According to DFT (PBE), Bi2FeAlO6 (space group R3) has a unit-cell edge length a of 5.540 Å and a c lattice constant of 13.85 Å. At the DFT (PBEsol) level, CuPt-ordered Al0.5Ga0.5As shows a unit-cell edge length a of 4.023 Å, a c lattice constant of 19.70 Å, a mass density of 4.450 g/cm3, an avg. NN distance r_NN of 2.461 Å and a shortest interatomic contact of 2.459 Å.